CdHg3Te4 [R3m] (pressurized to 1.5 GPa) was studied in r2SCAN+D3(BJ)-ATM, where its V/N equals 34 A^3/atom. Within PET-OMAD-S (machine-learned potential), Nb2WMo3 [Cmm2] is found to have a V/N of 16 A^3/atom.